When the (100) surface of RaPo3 (P4/mbm) (8.2 Å film) is calculated with BEEF-vdW, the ionization energy is 5.06 eV. When the ZnSi2O5(001) surface (Cmcm, No. 63) (9.7 Å slab) is calculated with HSE06 hybrid DFT, the ionization energy is 8.55 eV. We ran DFT (PBEsol) on the (110) surface of Y2SiSe (I41/amd) (8.1 Å film) and found that its surface energy is 1.40 J m⁻². When Ga2In2PdSr (Cmc21, No. 36) is calculated with r2SCAN meta-GGA, the avg. NN distance (Ga) is 2.799 Å. When a neutral vacant tellurium site (site 4 of 4) in Mo2TaSe2Te4 (P3m1, No. 156) (supercell size: 36 atoms) is calculated with rev-vdW-DF2, the density of electronic states g(E) within roughly 0.4 eV on either side of the Fermi level is 0.480 states/eV per atom. When Mo7TaN8 (Cm, No. 8) is calculated with HSE06 hybrid DFT, the density of electronic states g(E) within roughly 0.4 eV on either side of the Fermi level is 0.262 states/eV per atom. We ran mTASK on a vanadium atom occupying a manganese lattice site in Al5Mn2 (R-3m, No. 166) (substitution level 1/8) (remark: doubtful) and found that its total magnetic moment per cell is 20.37 Bohr magnetons. We ran HSE06 hybrid DFT on ordered Mg0.125Cd0.75Hg0.125Te (Pm, No. 6) and found that its calculated maximum gap around the Fermi energy is 1.339 eV and its calculated electronic gap between occupied and empty levels is 1.339 eV. When the NiCoCaSi2(100) surface (I-4m2, No. 119) (7.7 Å slab) is calculated with PET-OMat-S (machine-learned potential), the surface energy is 1.43 J m⁻². When AlYO2S (P4mm, No. 99) is calculated with DFT (PBEsol), the elastic stiffness coefficient c13 is 65.38 GPa, the elastic stiffness coefficient c33 is 176.6 GPa, the elastic stiffness coefficient c44 is 47.89 GPa and the VRH Poisson's ratio is 0.268. We ran PBEsol+DMFT on a chlorine atom occupying an oxygen lattice site (next to 1 Sc and 2 V) in V3Sc2O8 (C2/m, No. 12) (substitution level 1/16) and found that its highest long-lived on-site d-electron moment in the paramagnetic (PM) phase is 1.920 Bohr magnetons and its max. d-shell μ_inst is 2.157 Bohr magnetons. When the Al2GaN3(010) surface (Cc, No. 9) (4.7 Å slab) is calculated with rev-vdW-DF2 (remark: doubtful: it includes the strain energy of another functional's geometry), the surface energy is 2.39 J m⁻². When a two-dimensional structure of Mg2SeI2 (P-3m1, No. 164) (layer count 2) is calculated with rVV10, the ionization energy is 6.22 eV. When ordered Sr0.5Ca0.5Y2S4 (R3m, No. 160) is calculated with r2SCAN meta-GGA, the lattice parameter a is 8.123 Å and the unit-cell edge length c is 20.32 Å. When La8As5S3 (R-3m, No. 166) is calculated with r2SCAN meta-GGA, the lattice parameter a is 8.617 Å and the unit-cell edge length c is 21.05 Å. When the InPd2Sr(10-10) surface (P63/mmc, No. 194) (11.9 Å slab) is calculated with MS1, the work function Φ is 3.34 eV. We ran SG4 on a germanium atom occupying an antimony lattice site in La3Sb (Pm-3m, No. 221) (substitution level 1/8) (remark: doubtful: it includes the strain energy of another functional's geometry) and found that its substitutional energy is 0.97 eV. When HgCdZnS3 (Cc, No. 9) is calculated with HSE06 hybrid DFT, the Debye temperature derived from elastic moduli is 235.0 K. We ran r2SCAN meta-GGA on the Ni5Co(001) surface (P2/m, No. 10) (18.0 Å slab) and found that its density of electronic states g(E) within roughly 0.2 eV on either side of the Fermi level is 1.050 states/eV per atom, its electron spin polarization in an energy window around EF is -72.43 % and its largest local spin magnetic moment μ_spin is 1.916 Bohr magnetons. We ran r2SCAN meta-GGA on Sc2LuRb3Po6 (C2/m, No. 12) and found that its harmonic mean of the directional hole effective masses is 0.243 m0, its shear modulus (VRH average) is 17.06 GPa, its Hill Young's modulus EH is 42.55 GPa, its alloy formation enthalpy from the R-3m parent compounds RbScPo2 and RbLuPo2 is 1.652 meV atom⁻¹, its VRH Poisson's ratio is 0.247 and its longitudinal sound speed in the polycrystalline material is 2.790 km s⁻¹. We ran r2SCAN meta-GGA on BiScPbSrO6 (R3, No. 146) and found that its formation energy is -2.26 eV/atom. We ran MGGAC on a film with its surfaces parallel to the (110) planes of GaInYLa (approximately 8 Å thick, with Pb on the outermost In sites) and found that its density of electronic states g(E) within roughly 0.2 eV on either side of the Fermi level is 0.645 states/eV per atom. We ran HSEsol on the Ga2AgRh2(100) surface (P4/mbm, No. 127) (14.2 Å slab) and found that its density of electronic states g(E) within roughly 0.2 eV on either side of the Fermi level is 0.302 states/eV per atom. When a neutral vacant platinum site in Pd3Pt3GeSi2 (P3, No. 143) (supercell size: 27 atoms) is calculated with optB86b-vdW, the density of electronic states g(E) within roughly 0.4 eV on either side of the Fermi level is 0.249 states/eV per atom.